zinc-blende indium phosphide [F-43m], Se_P-V_In pair, charge -1, spin 1/2, about Cs symmetry, nucleus: Se with 3 In at 2.64 to 2.66 Å, part of the defect, 4.17 Å from the atom with the most spin
functional: HSE06 hybrid DFT
remark: the isotropic part lacks core polarization; in a test radical the isotropic part was over 25% off the all-electron value
Fermi contact hyperfine parameter a of ⁷⁷Se: 1.88 MHz
⁷⁷Se dipolar hyperfine constant T (A∥ = A_iso + 2T): 1.57 MHz

amorphous In-Ga-Zn oxide (In:Ga:Zn = 1:1:4), O atom (bonded to 1 Ga and 3 Zn; 2.94 Å from the defect) at an O vacancy with one H 2.1 Å away (charge -1; as H on metal; the missing O was bonded to 1 Ga and 2 Zn; the metals nearest to the vacant site are Ga at 1.5 Å, Zn at 1.6 Å, Zn at 1.9 Å, Ga at 3.3 Å and Zn at 3.4 Å)
functional: r2SCAN meta-GGA
remark: such values missed their lab check; a learned potential made the glass; it may ionize in a larger cell; metals trap two of the electrons, and in HSE06 such forms are almost never as stable as charge +1
oxygen-17 quadrupolar coupling C_Q: 2.65 MHz
asymmetry ηQ of the quadrupole coupling tensor: 0.85

amorphous oxide of Ga and Zn in the atomic ratio 2:1, O atom (bonded to 3 Ga; 3.85 Å from the defect) at an O vacancy (charge 0; the missing O was bonded to 2 Ga and 1 Zn; nearest metals Ga at 1.5 Å, Ga at 1.7 Å, Zn at 2.6 Å, Zn at 3.2 Å and Ga at 3.6 Å)
functional: HSE06 on r2SCAN geometries
remark: such values missed their lab check; a learned potential made the glass
oxygen-17 quadrupolar coupling C_Q: 5.47 MHz

alpha-alumina, Y_Al-O_i pair, charge +1, spin 1/2, about C1 symmetry, nucleus: Y with 10 O at 2.02 to 3.05 Å, part of the defect, 2.45 Å from the atom with the most spin
functional: HSE06 hybrid DFT
remark: the isotropic part lacks core polarization
⁸⁹Y hyperfine A-tensor eigenvalue of smallest magnitude: 5.05 MHz
⁸⁹Y HFC principal value (middle in magnitude): 5.27 MHz
⁸⁹Y hyperfine A-tensor eigenvalue of largest magnitude: 5.92 MHz

orthorhombic nickel monosilicide (NiSi) [Pnma], vacancy-mediated lanthanum diffusion, substitutional on the Si site, paired with a Si vacancy, b < a < c setting, chemical potentials limited by the elemental phases or spontaneous vacancy formation, competing compounds neglected
functional: optB86b-vdW on r2SCAN geometries
remark: the same calculation in r2SCAN missed its lab check; may not be converged with the cell's size; an upper bound; diffusion in real samples may be far faster
activation energy for diffusion including vacancy formation in the nickel-rich limit: 0.45 eV
activation energy for diffusion including vacancy formation in the silicon-rich limit: 1.43 eV

alpha-quartz silica [P3221], Hf_Si-Hf_Si pair, charge +1, spin 1/2, about C1 symmetry, nucleus: Hf with 4 O at 1.90 to 2.08 Å, part of the defect, 2.08 Å from the atom with the most spin
functional: DD-PBE0 on HSE06 geometries
site spin magnetisation (Voronoi-cell integration): -0.003 electrons

Y on Hf's site near the interface of amorphous HfO2 on amorphous InGaZn4O7, 0.7 Å into the amorphous HfO2 from interface 1, at a site bonded to 5 O
functional: r2SCAN meta-GGA
remark: one site in one model; shallow levels aren't counted
stable charge state at the a-InGaZn4O7 VBM: 1 e
q at EF = E_CBM of amorphous InGaZn4O7: -1 e

a-InGaZnO4 with 6.9 surface OH sites per nm², loss peak (mostly the O-H stretch of weakly hydrogen-bonded OH bonded to Ga) in the infrared difference spectrum (after less before, reacting groups only, field normal to the surface, 20 cm-1 line width) of the step O-GaMe2* + H2O → O-GaMe(OH)* + CH4 (earlier: GaMe3 binds at O-H and loses Me as CH4), supercell cross-section 1.2 nm²
functional: r2SCAN+rVV10
remark: such values missed their lab check in r2SCAN+rVV10; one small patch, and a learned potential made the glass; the product may have lower forms
wave number (harmonic): 3695 cm⁻¹

Si vacancy near the interface between SiO2 and relaxed Si0.25Ge0.75(001), in the Si0.25Ge0.75, 8.0 Å away from interface 1, site bonded to 3 germanium and 1 silicon atoms
functional: HSE06 hybrid DFT
remark: one site in one model; the carrier is trapped on other atoms nearby; this method missed its lab check
isotropic HFCC (73Ge) of the atom with the largest spin population, charge state +1: -149.1 MHz

clean GaSb(110), neutral Ge atom on Ga's site, 1.58 nm² cell
functional: r2SCAN+rVV10
QTAIM charge of the Ge atom in the top atomic layer: -0.02 e
net atomic charge of Ge from Bader analysis, second layer: 0.05 e
net Bader charge on the Ge atom in the third atomic layer: 0.04 e
q_Bader(Ge), fourth atomic layer: 0.06 e
net Bader charge on the Ge atom in the sixth atomic layer: 0.06 e

a Ga vacancy with added 2 H near the interface of Si3N4 on the polar faces of Al0.25Ga0.75N, 3.2 Å into the Al0.25Ga0.75N from interface 1, the metal face, (0001), of Al0.25Ga0.75N against Si3N4
functional: HSE06 hybrid DFT
remark: one site in one model; the defect moves or rebonds away from this site; not checked against measurements
binding energy (positive if bound) relative to 2 separate atoms of interstitial H 5.8 Å into the Al0.25Ga0.75N (Fermi level at the VBM of Al0.25Ga0.75N): -0.71 eV

HZO (HfZrO4) [Pc], Sb_Hf, total spin moment of 1 μB in the 0 charge state and 0 μB in the -1 charge state
functional: DD-r2SCAN
remark: one charge is never the lowest (negative U); such barriers missed their lab check, and real ones can be far lower
classical thermal barrier for electron capture from the 1D configuration-coordinate model, starting charge state 0: 0.72 eV
Marcus activation energy for electron capture by the defect in charge state 0: 0.63 eV

C [Fd-3m], cleavage on the (310) plane, a cut that shares one atomic plane's atoms between the two sides
functional: r2SCAN meta-GGA
remark: not checked against measurements
relaxed work of separation W_sep in the 1×1 surface cell (both surfaces combined): 11.98 J/m²

o-hafnium oxide [Pca21], O_i-O_i pair, charge +1, spin 1/2, about C1 symmetry, nucleus: O with 1 O at 1.43 Å and 2 Hf at 2.07 to 2.11 Å, part of the defect, 2.54 Å from the atom with the most spin
functional: r2SCAN on HSE06 geometries
remark: this charge is never the stable one; the electron may be partly the host's own; in a test radical the isotropic part was over 25% off the all-electron value
isotropic hyperfine interaction with the oxygen-17 nucleus: -4.09 MHz
anisotropic ¹⁷O hyperfine coupling constant b (A∥ = a + 2b): -8.86 MHz

solid Cr(C8H12BN)(CO)3 (C8H12BN has SMILES C1=CB2CCCCN2C=C1), crystalline molecular solid, P21/c symmetry, primitive-cell Z = 4
functional: r2SCAN-D4//rev-vdW-DF2
remark: the same calculation in rev-vdW-DF2 missed its lab check on differences between like compounds; melting and decomposition are ignored; this method overstates metal-organics' vapor pressures, on average over tenfold
decimal logarithm of the saturated vapour pressure in Pa at 25 °C: -2.4
decimal logarithm of the saturated vapour pressure in Pa at 100 °C: 1.4
decimal logarithm of the saturated vapour pressure in Pa at 150 °C: 3.1
decimal logarithm of the saturated vapour pressure in Pa at 200 °C: 4.5
sublimation temperature at 1 Torr vapor pressure: 393 K

cubic boron nitride (BN) [F-43m], B_N, total spin moment of 0 μB in the +4 charge state and 1 μB in the +3 charge state
functional: HSE06 hybrid DFT
remark: one charge is never the lowest (negative U); an unsure charge correction; such values missed their lab check
emission linewidth at 0 K for electron capture by the +4 charge state: 0.64 eV